Within HSE06, V_O with added S near the a-SiO₂/a-InGaZnO₄ interface (0.3 angstroms inside the SiO₂ (amorphous) from interface 1) (remark: one site in one model; includes a wider rearrangement of the stack; its depth differs with its charge; this method missed its lab check) is found to have a (+2/0) charge transition level above the VBM of amorphous InGaZnO₄ of 1.63 eV.